With r2SCAN with HSE06 band edges, we obtain for interstitial Na (Na_i) in C-type scandium sesquioxide (remark: a lower state may be missing; the carriers may be the host's own; such peaks were too low in GaN) a peak emission energy Eem for hole capture at charge 0 (if radiative) of 3.84 eV.

With r2SCAN+rVV10 with HSE06 band edges, we obtain for substitutional Mo on the Ge site (Mo_Ge) in cristobalite-like germanium(IV) selenide (I-42d) (remark: such peaks were too low in GaN) an emission peak energy for radiative electron capture in charge state +1 of 1.23 eV.

Calculations on substitutional Na on the Ti site (Na_Ti) in tetragonal barium metatitanate with r2SCAN with HSE06 band edges + a polaron self-interaction correction (remark: the perfect host is probably unstable at 0 K; such peaks were too low in GaN) yield an emission peak energy for radiative electron capture in charge state -2 of 1.74 eV.

With r2SCAN with HSE06 band edges + a polaron self-interaction correction, we obtain for substitutional F on the O site (F_O) in ordered Hf0.5Zr0.5O2 (Cmmm) (on the 4g site with 1 Hf + 2 Zr neighbours at a mean 2.10 Å) (remark: such peaks were too low in GaN; this method missed its lab check on levels) a peak emission energy Eem for hole capture at charge 0 (if radiative) of 3.76 eV.

With r2SCAN+rVV10 with HSE06 band edges, we obtain for interstitial Cr (Cr_i) in 3R-moly disulfide (R3m) (remark: a lower state may be missing; a charge may not be stable; such peaks were too low in GaN) an emission peak energy for radiative electron capture in charge state +2 of 1.15 eV.

Calculations on substitutional Li on the C site (Li_C) in 3C-carborundum (F-43m) with r2SCAN with HSE06 band edges (remark: an unsure finite-size correction; such peaks were too low in GaN) yield a peak emission energy Eem for hole capture at charge +2 (if radiative) of 0.95 eV.

Calculations on interstitial B (B_i) in 2H-tungsten(IV) selenide with r2SCAN+rVV10 with HSE06 band edges (remark: a lower state may be missing; a charge may not be stable; such peaks were too low in GaN) yield a peak emission energy Eem for hole capture at charge -1 (if radiative) of 0.58 eV.

With r2SCAN with HSE06 band edges, we obtain for substitutional Ti on the Y site (Ti_Y) in rhombohedral yttrium oxide fluoride (remark: such peaks were too low in GaN; this method missed its lab check on levels) a peak emission energy Eem for hole capture at charge 0 (if radiative) of 2.88 eV.

With r2SCAN with HSE06 band edges, we obtain for Cu on Y's site in cubic Y2O3 (Ia-3) (on the 8a site with 6 O neighbours at a mean 2.28 Å) (remark: such peaks were too low in GaN; this method missed its lab check on levels) a peak emission energy Eem for hole capture at charge -2 (if radiative) of 1.76 eV.

Calculations on Y on Al's site in α-Al2O3 (R-3c) with r2SCAN with HSE06 band edges + a polaron self-interaction correction (remark: such peaks were too low in GaN) yield an emission peak energy for radiative electron capture in charge state +1 of 5.34 eV.

With r2SCAN with HSE06 band edges, we obtain for substitutional Mo on the Al site (Mo_Al) in zinc-blende aluminum monophosphide (remark: such peaks were too low in GaN) a peak emission energy Eem for hole capture at charge 0 (if radiative) of 1.37 eV.

Calculations on interstitial As (As_i) in bixbyite diindium trioxide with r2SCAN with HSE06 band edges (remark: a lower state may be missing; an unsure finite-size correction; such peaks were too low in GaN) yield an emission peak energy for radiative electron capture in charge state +5 of 1.29 eV.

Calculations on interstitial Na (Na_i) in LiNbO3-type lithium metatantalate with r2SCAN with HSE06 band edges (remark: a lower state may be missing; the guest may have taken a host atom's site; such peaks were too low in GaN) yield a peak emission energy Eem for hole capture at charge 0 (if radiative) of 3.81 eV.

With r2SCAN with HSE06 band edges, we obtain for substitutional Si on the O site (Si_O) in polar orthorhombic hafnium(IV) oxide (Pca21) (on the 4a site with 3 Hf + 1 O neighbours at a mean 2.21 Å) (remark: such peaks were too low in GaN) a peak emission energy Eem for hole capture at charge +2 (if radiative) of 2.06 eV.

With r2SCAN with HSE06 band edges, we obtain for substitutional N on the O site (N_O) in wurtzite zinc monoxide (P63mc) (remark: such peaks were too low in GaN; this method missed its lab check on levels) a peak emission energy Eem for hole capture at charge -1 (if radiative) of 1.15 eV.

With r2SCAN with HSE06 band edges, we obtain for interstitial Al (Al_i) in alpha-trisilicon tetranitride (remark: a lower state may be missing; the guest may have taken a host atom's site; such peaks were too low in GaN) a peak emission energy Eem for hole capture at charge 0 (if radiative) of 2.56 eV.

Calculations on substitutional Co on the Al site (Co_Al) in 2H-aluminium nitride with r2SCAN with HSE06 band edges (remark: such peaks were too low in GaN; this method missed its lab check on levels) yield an emission peak energy for radiative electron capture in charge state 0 of 2.52 eV.

Calculations on interstitial W (W_i) in CdI2-type hafnium(IV) sulfide with r2SCAN+rVV10 with HSE06 band edges (remark: a lower state may be missing; such peaks were too low in GaN) yield an emission peak energy for radiative electron capture in charge state +3 of 0.74 eV.

Calculations on Fe on Al's site in InAl7N8 (Cm) (an ordered alloy, on the 2a site with 4 N neighbours at a mean 1.91 Å) with r2SCAN with HSE06 band edges (remark: such peaks were too low in GaN; this method missed its lab check on levels) yield a peak emission energy Eem for hole capture at charge -1 (if radiative) of 2.75 eV.

With r2SCAN with HSE06 band edges, we obtain for interstitial Cu (Cu_i) in Y3Al5O12 garnet (remark: a lower state may be missing; such peaks were too low in GaN) an emission peak energy for radiative electron capture in charge state +2 of 2.62 eV.

With r2SCAN+rVV10 with HSE06 band edges, we obtain for substitutional Fe on the Cd site (Fe_Cd) in cadmoselite (cadmium(II) selenide) (remark: such peaks were too low in GaN; this method missed its lab check on levels) a peak emission energy Eem for hole capture at charge 0 (if radiative) of 0.63 eV.

With r2SCAN with HSE06 band edges, we obtain for substitutional K on the Si site (K_Si) in disilicon dinitride oxide (Si2ON2) (Cmc21) (remark: an unsure finite-size correction; such peaks were too low in GaN) a peak emission energy Eem for hole capture at charge -3 (if radiative) of 3.08 eV.

Calculations on interstitial Ni in wurtzite GaN (P63mc) with r2SCAN with HSE06 band edges (remark: a lower state may be missing; such peaks were too low in GaN) yield an emission peak energy for radiative electron capture in charge state +2 of 1.07 eV.

Calculations on interstitial Si in 2H-WS2 (P63/mmc) with r2SCAN+rVV10 with HSE06 band edges (remark: a lower state may be missing; such peaks were too low in GaN) yield a peak emission energy Eem for hole capture at charge +1 (if radiative) of 0.81 eV.

Calculations on substitutional Y on the Si site (Y_Si) in zinc-blende Ge0.5Si0.5 with r2SCAN with HSE06 band edges (remark: not converged with the cell's size; a charge may not be stable; such peaks were too low in GaN; this method missed its lab check on levels) yield an emission peak energy for radiative electron capture in charge state 0 of 0.41 eV.

With r2SCAN with HSE06 band edges, we obtain for interstitial Li (Li_i) in zeta-diniobium pentoxide (remark: a lower state may be missing; such peaks were too low in GaN) a peak emission energy Eem for hole capture at charge 0 (if radiative) of 3.20 eV.

Calculations on substitutional F on the Se site (F_Se) in 2H-molybdenum(IV) selenide with r2SCAN+rVV10 with HSE06 band edges (remark: such peaks were too low in GaN; this method missed its lab check on levels) yield a peak emission energy Eem for hole capture at charge 0 (if radiative) of 0.42 eV.

With r2SCAN with HSE06 band edges, we obtain for interstitial B (B_i) in CuAu-ordered Ga0.5Al0.5As (an ordered alloy) (remark: a lower state may be missing; such peaks were too low in GaN) a peak emission energy Eem for hole capture at charge -1 (if radiative) of 1.01 eV.

Calculations on substitutional Ti on the B site (Ti_B) in hexagonal boron nitride with r2SCAN+rVV10 with HSE06 band edges (remark: such peaks were too low in GaN; this method missed its lab check on levels) yield a peak emission energy Eem for hole capture at charge 0 (if radiative) of 2.71 eV.

Calculations on substitutional Ir on the In site (Ir_In) in IGZO (ZnInGaO4) (R3m) with r2SCAN with HSE06 band edges (remark: such peaks were too low in GaN) yield a peak emission energy Eem for hole capture at charge 0 (if radiative) of 1.26 eV.

With r2SCAN with HSE06 band edges, we obtain for interstitial Mo (Mo_i) in ferroelectric lithium metaniobate (R3c) (remark: a lower state may be missing; an unsure finite-size correction; a charge may not be stable; the guest may have taken a host atom's site; such peaks were too low in GaN) a peak emission energy Eem for hole capture at charge +5 (if radiative) of 1.61 eV.

Calculations on substitutional Ti on the Sn site (Ti_Sn) in rutile tin(IV) oxide with r2SCAN with HSE06 band edges + a polaron self-interaction correction (remark: such peaks were too low in GaN; this method missed its lab check on levels) yield an emission peak energy for radiative electron capture in charge state +1 of 1.50 eV.